First-principles data

| Formula | System | Theory | Remark | E$_{seg}$^FS (substitutional site in bulk Mo → as-cleaved surface site, negative = bound) [eV] |
|---|---|---|---|---|
| Sn solute at the Σ9(221)[1$\bar{1}$0] STGB in bcc Mo | one impurity atom per 0.89 nm² | r2SCAN meta-GGA | not checked against measurements | -2.36 |